First-principles data

PBE run on WC-type MoN finished: enthalpy of formation = -0.33 eV per atom; vs measured: MoN (phase not stated): formation enthalpy -17 kcal/mol